Within r2SCAN, the (1-10) surface of Gd8MnAl7O24 (P-1) is found to have a surface energy of 1.54 J/m2.

Within r2SCAN, an interstitial hydrogen atom (H_i) in Mg6In2N (P4/mmm) (remark: in a cell of 18 atoms) is found to have a binding energy Eb of one inserted H atom of -0.14 eV and a partial atomic volume of a single added H atom of 0.6 Å³.

The (001) surface of Sc4Te4Se (I4/m) was studied in r2SCAN, where its surface energy equals 0.34 J/m2.

CaPdSi (P21/c) was studied in r2SCAN, where its atomic volume equals 19.6 Å^3/atom.

The (100) surface of rock-salt rubidium bromide (Fm-3m) was studied in band alignment in G0W0 (on r2SCAN's bands), where its G0W0 ionization potential of the most stable surface equals 8.25 eV and its G0W0 electron affinity equals 0.85 eV.

Ca2BiScO6 (P21/c) was studied in an optimally tuned hybrid (PBE-based), where its tuned fraction of short-range exact exchange equals 23.4 % and its quadratic spread of the Wannier function used to tune the functional equals 1.08 Å².

Within r2SCAN, the (331) surface of Ca2Pd6Sb (Fm-3m) is found to have a surface energy of 1.11 J/m2.

Within r2SCAN, the (201) surface of Ti2ReB2 (P4/mbm) is found to have a work function of 4.51 eV.

Within r2SCANh, Ca3GeN3 (R-3) is found to have a theoretical energy band gap of 1.26 eV.

Within r2SCANh, Mo11CoSi24 (P1) is found to have a mass per unit volume of 6.29 g/cm^3 and an energy above the lowest-energy combination of other phases of 92 meV atom⁻¹.

Within r2SCAN+rVV10, the (120) surface of GaAlN2 (Pna21) is found to have an IP of 5.87 eV.

Within G₀W₀@r2SCAN (with r2SCAN's spin-orbit coupling added), Na2Y2B2TeO10 (P21/c) is found to have a theoretical lowest direct G₀W₀ quasiparticle gap including SOC of 6.25 eV and a theoretical difference between the direct and fundamental band gaps (G0W0+SOC) of 0.05 eV.

Within the study of doping limits (r2SCAN, against HSE06's band edges), AgAsO3 (R-3) is found to have an n-type dopability limit below the conduction-band minimum (CBM) of 0.208 eV.

Sc6FeCu5 (Immm) was studied in r2SCAN, where its bulk modulus B equals 93 GPa.

DyAgTe2 (P-421m) was studied in r2SCAN+rVV10, where its mass per unit volume equals 7.52 g/cm^3 and its energy above the lowest-energy combination of other phases equals -1 meV atom⁻¹. In the lab, it shows a density of 7.5 g/cm³ (tetragonal, AgGdTe2 type, X-ray).

La2Ni2Ge (Immm) (compare: mixture) was studied in RPBE against the same mixture relaxed again, where its RPBE energy relative to the mixture of competing phases equals 18 meV atom⁻¹.

Within r2SCAN, a dilute Ca dopant in WC-type tantalum nitride is found to have an enthalpy of solution of Ca of 1.29 eV, an enthalpy of dissolution per Ca atom at saturation of 3.31 eV and a Ca solute misfit volume ΔV of 4.1 Å³.

Within r2SCAN, the (010) surface of Hf3ZnO (Cmcm) is found to have a work function of 3.61 eV.

Ti2Ni3Ir3 (Pmmm) was studied in r2SCAN, where its bulk modulus B equals 256 GPa.

The (012) surface of Hf4NiN2 (Cmcm) (spin-paired calculation) was studied in r2SCAN, where its work function equals 4.11 eV.

The (112) surface of YRuAl (Pnma) was studied in r2SCAN+rVV10, where its surface energy equals 1.66 J/m2.

rubidium tetraperoxomolybdate(VI) (P21/c) was studied in r2SCAN+rVV10, where its magnetization M equals 0.00 μB per atom.

Within HSE06, BaLa2MgO5 (Immm) is found to have a theoretical Eg (direct) of 4.25 eV.

Within r2SCAN, interstitial O in Ti2V3C4 (C2/m) is found to have a binding energy Eb of one inserted O atom of 4.53 eV, a partial atomic volume of a single added O atom of 1.5 Å³ and a Δμ_tot of the cell upon incorporation of a single O atom of 0.00 μ_B.